DFT results

bare C54-TiSi2(001), Mo atom (in Cl3Mo; bonded to 3 Cl, and to 2 Si and 2 Ti of the surface) of reacted MoCl5 (split into Cl3Mo (on Si and Ti) and 2 × Cl (on Ti)), coverage 0.64 per nm² by RPBE ΔSCF on r2SCAN+rVV10 geometries (remark: not checked against measurements; the thin slab distorts; the surface is metastable, as it has a lower form; may be in another magnetic state; other products may be lower; about the mean of a spin-split line; less sure for a transition metal in a compound) → vacuum-referenced Mo 3d5/2 binding-energy shift from Mo bonded to 6 C in gas-phase molybdenum hexacarbonyl (using the adsorbate-free surface's work function) -3.45 eV
clean Ir(111), Mo atom (in Cl4Mo; bonded to 4 Cl, and to 2 Ir of the surface) of the adsorbed product of the step MoCl5 → MoCl4* + Cl*, coverage 0.98 per nm² by PBEsol ΔSCF on r2SCAN+rVV10 geometries (remark: not checked against measurements; the product may have lower forms; about the mean of a spin-split line; less sure for a transition metal in a compound) → vacuum-referenced Mo 3d5/2 binding-energy shift from Mo bonded to 6 C in gas-phase molybdenum hexacarbonyl (using the adsorbate-free surface's work function) -0.45 eV